{"compound": "La2Ir2Ag", "space_group": "Immm", "method": "r2SCAN meta-GGA", "average interband contribution to Im(ε) in the 800–2500 nm range": 28}